Simulation summary

Compound; Space group; System; Theory; Remark; Result
model native oxide of Cu: Cu2O(100), bridging OH coverage 5.6 per nm²; -; "reaction C5H7O2* + H* → Hacac at a full inhibitor layer of acetylacetone (enol) (bound by Hacac + OH* → C5H7O2* + H2O; 2.8 per nm²), cell footprint 1.43 nm²"; transition-state theory on r2SCAN+rVV10; "this method missed its lab check on layers' densities and losses; the saddle may be that of another motion"; "log10 of the net rate per site in s⁻¹ at 150 °C, ignoring competing reactions -16.2; log10 of the net rate per site in s⁻¹ at 250 °C, ignoring competing reactions -9.6; log10 of the net rate per site in s⁻¹ at 350 °C, ignoring competing reactions -5.1; log10 of the net rate per site in s⁻¹ at 450 °C, ignoring competing reactions -1.8"
RuAl; Pm-3m; unsupported (100) film with a thickness of 0.45 nm, made, 3-atomic-layer slab with two Al-terminated surfaces; PBEsol on rescaled r2SCAN geometries; -; density of states at the Fermi level 0.731 states/(eV atom)
the reaction Mo(PF3)3* → Mo(PF3)2* + PF3* on Mo(110); -; -; rev-vdW-DF2; "this method missed its lab check; the saddle is mainly another motion than the bond's breaking"; E_TS − E_IS, with the adsorbed reactant as initial state 0.37 eV
the gas-phase dissociative ionization e⁻ + PdCpF → PdCp + F⁺ + 2 e⁻; -; -; r2SCAN-D4//ωB97X-D3(BJ); "not checked against measurements; a ground state's spin is unsure; a structure keeps a stray imaginary mode"; 0 K thermochemical threshold energy 21.67 eV
amorphous InGaZnO4 with 6.9 OH per nm²; -; "reaction [C4H9S]* + Hf(NMe2)4 → NMe2* + [C4H9S]Hf(NMe2)3 (Hf(NMe2)4 = tetrakis(dimethylamido)hafnium) at a full inhibitor layer of butanethiol (bound by BuSH + OH* → C4H9S* + H2O; 5.2 per nm²), 1.16 nm² cell, gas at 10 Pa"; transition-state theory on HSE06-D3(BJ)//r2SCAN+rVV10; "not checked against measurements; a higher saddle may lie on the way; from a constrained structure, not a true saddle; one patch of a glass that a learned potential made; the separated products may be too high; the slab has a lower form; with estimated vibrations"; "log10 of the net rate per site in s⁻¹ at 150 °C, ignoring competing reactions -28.7; log10 of the net rate per site in s⁻¹ at 250 °C, ignoring competing reactions -24.3; log10 of the net rate per site in s⁻¹ at 350 °C, ignoring competing reactions -21.3"
Si; Fd-3m; H interstitial at the (111) CTB, net charge +1, measured from its minimum-energy position in the bulk; HSE06 on r2SCAN geometries (VASP); not checked against measurements; E_seg (0.0 Å from the fault midplane, coordinated by 2 Si) -0.051 eV
gaseous Fe(dmbd); -; name: (2,3-dimethylbutadiene)iron; r2SCAN-D4//ωB97X-D3(BJ); not checked against measurements; "ionisation energy (vertical) 6.54 eV; AIE 6.25 eV; vertical EA 0.48 eV"
alpha-Ga2O3; R-3c; substitutional Zr on the Ga site, defect charge +1, conc. 1E20 cm-3, temp. 300 K, relaxation-time approx., w/o free-carrier scattering; r2SCAN + T-matrix and Boltzmann transport; "this method missed its lab check on dopants that give free carriers; the defect's scattering is probably a little low"; "phonon frequency at 50% cumulative lattice thermal conductivity 2.5 THz; MFP below which phonons contribute 50% of the lattice thermal conductivity 65 nm"